Computed values

TlBa2SbO6 (Fm-3m)
functional: DFT-r2SCAN
formation energy: -2.11 eV atom⁻¹

LiNdSe2 (P3m1)
functional: r²SCAN+rVV10
formation energy: -1.89 eV atom⁻¹

Cs3Tl2Cl5 (P4/mmm)
functional: r²SCAN+rVV10
formation energy: -1.88 eV atom⁻¹

FeTi2N3 (P-3m1)
functional: DFT-r2SCAN
formation energy: -1.31 eV atom⁻¹

AgBi2O2Br3 (I4/mmm)
functional: r²SCANh
formation energy: -1.02 eV atom⁻¹

K2FeO3 (C2/c)
functional: DFT-r2SCAN
formation energy: -1.66 eV atom⁻¹

U2Re2Os (R-3m)
functional: DFT-r2SCAN
formation energy: -0.03 eV atom⁻¹

Ca2TiReO6 (P21/c)
functional: DFT-HSE06
formation energy: -2.72 eV atom⁻¹

Si2ON2 (I4/m)
functional: DFT-r2SCAN
formation energy: -1.78 eV atom⁻¹
experiment: Si2ON2 (sinoite, Cmc21): formation enthalpy -887.5 kJ/mol (298.15 K)

U2Ga2Te (R-3m)
functional: DFT-PBE
formation energy: -0.25 eV atom⁻¹

Re5Os3Pd4 (P3m1)
functional: DFT-r2SCAN
formation energy: -0.03 eV atom⁻¹

Al3BC3 (P63/mmc)
functional: DFT-r2SCAN
formation energy: -0.21 eV atom⁻¹

MgBe2O3 (Cmc21)
functional: DFT-HSE06
formation energy: -2.79 eV atom⁻¹

GdMg2Rh5B2 (Cmmm)
functional: DFT-r2SCAN
formation energy: -0.68 eV atom⁻¹

Bi2CdFeO6 (R3)
functional: DFT-r2SCAN
formation energy: -1.26 eV atom⁻¹

Cs3Ag(CN)2 (P-3m1)
functional: DFT-r2SCAN
formation energy: -0.23 eV atom⁻¹